Computed values

Task: estimate the transition-state theory on HSE06-D3(BJ)//r²SCAN+rVV10 (no better than guessing on published processes) result for the initial uptake of MoCl5 after the inhibitor (dimethylamino)trimethylsilane (100 Pa; a layer with a one-molecule gap in each cell wherever it stays) on native tungsten oxide, modeled as amorphous WO3 with 4.1 OH groups per nm², relative to amorphous SiO2 with 4.1 OH groups per nm² (P_prec = 10 Pa) (remark: r2SCAN+rVV10 missed its lab check on sticking probabilities; first steps on ideal surfaces, not a film's selectivity; one patch of a glass that a learned potential made; the limits are for a further step that takes 1 s or no time; the slab has a lower form; this approach missed its lab check on selectivity; uptake on oxidised W is rough).
Answer: lower limit of log10 of the uptake rate on oxidised W over that on SiO2 at 250 °C -1.9 and upper limit of log10 of the uptake rate on oxidised W over that on SiO2 at 250 °C 6.4